DFT results

clean Cu(111) surface, MoF6 adsorbed, supercell area of 0.88 nm² / r2SCAN+rVV10 / minimum F(molecule)–Cu(surface) distance: 2.04 angstrom / largest Mo-F bond stretch on adsorption: 9 % / net charge of the adsorbed molecule by Bader charge analysis: -0.95 e